Computed values

La2Cu7Al3 (#10)
functional: r2SCAN
mass density: 6.73 g cm⁻³
energy relative to competing phases: 0 meV/atom
cohesive energy: 4.16 eV per atom
DOS at the Fermi level: 0.45 per eV per atom

TiCu2 (#63)
functional: r2SCAN
mass density: 7.38 g cm⁻³
energy relative to competing phases: -9 meV/atom
cohesive energy: 4.28 eV per atom
DOS at the Fermi level: 0.30 per eV per atom

CaAgGa (P-6m2)
functional: r2SCAN
mass density: 5.42 g cm⁻³
energy relative to competing phases: 46 meV/atom
cohesive energy: 3.02 eV per atom
DOS at the Fermi level: 0.46 per eV per atom

Y16Hf15MoO56 (#166)
functional: r2SCAN
mass density: 7.42 g cm⁻³
energy relative to competing phases: 39 meV/atom
cohesive energy: 7.48 eV per atom

CuAu-I-type MnPd
functional: r2SCAN
mass density: 9.09 g cm⁻³
energy relative to competing phases: -79 meV/atom
cohesive energy: 4.21 eV per atom
DOS at the Fermi level: 0.12 per eV per atom

Sc7Al8WF48 (#148)
functional: r2SCAN
mass density: 3.18 g cm⁻³
energy relative to competing phases: 25 meV/atom
cohesive energy: 5.61 eV per atom

FeSb2Se4 (#12)
functional: r2SCAN+rVV10
mass density: 5.76 g cm⁻³
energy relative to competing phases: 39 meV/atom
cohesive energy: 3.32 eV per atom

CaNi4B (#191)
functional: r2SCAN
mass density: 6.48 g cm⁻³
energy relative to competing phases: -6 meV/atom
cohesive energy: 4.76 eV per atom
DOS at the Fermi level: 0.52 per eV per atom

NbMn (#221)
functional: r2SCAN
mass density: 8.64 g cm⁻³
energy relative to competing phases: 62 meV/atom
cohesive energy: 4.81 eV per atom
DOS at the Fermi level: 0.30 per eV per atom

HfSn3O8 (#3)
functional: r2SCAN
mass density: 7.66 g cm⁻³
energy relative to competing phases: 29 meV/atom
cohesive energy: 5.56 eV per atom

Cu23Sn6 (Fm-3m)
functional: r2SCAN
mass density: 8.82 g cm⁻³
energy relative to competing phases: 63 meV/atom
cohesive energy: 3.70 eV per atom
DOS at the Fermi level: 0.33 per eV per atom

Bi24PtSb7S48 (#1)
functional: r2SCAN+rVV10
mass density: 6.06 g cm⁻³
energy relative to competing phases: 53 meV/atom
cohesive energy: 3.30 eV per atom

Sc3Ag4Al4 (#71)
functional: LDA
mass density: 5.87 g cm⁻³
energy relative to competing phases: 43 meV/atom
DOS at the Fermi level: 0.62 per eV per atom

Sr2PdCu (#194)
functional: r2SCAN+rVV10
mass density: 4.52 g cm⁻³
energy relative to competing phases: 23 meV/atom
cohesive energy: 3.43 eV per atom
DOS at the Fermi level: 0.65 per eV per atom

Sn4P3 (tetratin triphosphide) (#166)
functional: PBEsol
mass density: 5.96 g cm⁻³
energy relative to competing phases: -19 meV/atom
DOS at the Fermi level: 0.27 per eV per atom
experimental value: density 5.87 g/cm³ (As3Sn4 type, X-ray diffraction)

MnIr8As23 (#6)
functional: r2SCAN
mass density: 8.90 g cm⁻³
energy relative to competing phases: 74 meV/atom
cohesive energy: 4.37 eV per atom

As2TeSe2 (#11)
functional: optB86b-vdW
mass density: 5.78 g cm⁻³
energy relative to competing phases: 41 meV/atom

CsBiF6 (cesium hexafluorobismuthate) (#148)
functional: r2SCAN+rVV10
mass density: 5.34 g cm⁻³
energy relative to competing phases: -123 meV/atom
cohesive energy: 3.53 eV per atom

FeV2O6 (#15)
functional: r2SCAN+U
mass density: 3.43 g cm⁻³
energy relative to competing phases: 15 meV/atom

CsLaCdSe3 (#63)
functional: r2SCAN+rVV10
mass density: 5.14 g cm⁻³
energy relative to competing phases: -8 meV/atom
cohesive energy: 4.05 eV per atom

InMo3Se3 (#176)
functional: r2SCANh
mass density: 6.67 g cm⁻³
energy relative to competing phases: -13 meV/atom

Ca3Ni2Ga9 (#71)
functional: r2SCAN+rVV10
mass density: 5.89 g cm⁻³
energy relative to competing phases: 59 meV/atom
cohesive energy: 3.61 eV per atom
DOS at the Fermi level: 0.34 per eV per atom

CsVWO6 (#74)
functional: r2SCAN
mass density: 6.00 g cm⁻³
energy relative to competing phases: 40 meV/atom
cohesive energy: 5.79 eV per atom

titanite-type CaAlTaO5
functional: r2SCAN
mass density: 5.41 g cm⁻³
energy relative to competing phases: 7 meV/atom
cohesive energy: 6.80 eV per atom

TaPdTe5 (#63)
functional: r2SCAN+rVV10
mass density: 7.81 g cm⁻³
energy relative to competing phases: -11 meV/atom
cohesive energy: 3.98 eV per atom
DOS at the Fermi level: 0.24 per eV per atom

InSbTe3 (#160)
functional: r2SCAN+rVV10
mass density: 6.38 g cm⁻³
energy relative to competing phases: 14 meV/atom
cohesive energy: 2.83 eV per atom

PSBr (#14)
functional: r2SCAN+rVV10
mass density: 3.03 g cm⁻³
energy relative to competing phases: 17 meV/atom
cohesive energy: 2.98 eV per atom

Ni2HfGe (#225)
functional: r2SCAN
mass density: 11.25 g cm⁻³
energy relative to competing phases: 165 meV/atom
cohesive energy: 5.37 eV per atom
DOS at the Fermi level: 0.44 per eV per atom

Pd5Si2 (#15)
functional: r2SCAN
mass density: 9.49 g cm⁻³
energy relative to competing phases: 40 meV/atom
cohesive energy: 4.86 eV per atom
DOS at the Fermi level: 0.31 per eV per atom

CeMn2Si2 (#139)
functional: r2SCAN
mass density: 5.71 g cm⁻³
energy relative to competing phases: -67 meV/atom
cohesive energy: 4.56 eV per atom
DOS at the Fermi level: 0.81 per eV per atom

LiBS2 (lithium metathioborate) (#122)
functional: r2SCAN+rVV10
mass density: 2.33 g cm⁻³
energy relative to competing phases: -8 meV/atom
cohesive energy: 4.43 eV per atom

SnGeTe2 (R3m), no spin
functional: r2SCAN
mass density: 6.08 g cm⁻³
cohesive energy: 3.05 eV per atom